DFT results

r2SCAN run on rock-salt scandium monosulfide (Fm3̄m) finished: calculated density = 3.62 g/cm3, decomposition energy (negative if stable) = 15 meV per atom, cohesive energy per atom = 5.58 eV atom⁻¹, total density of states (TDOS) at EF = 0.51 per eV per atom; vs measured: density = 3.66 g/cm³ (x-ray)
r2SCAN run on monoclinic Fe₅B₂ (C2/c) finished: bulk elastic modulus = 199 GPa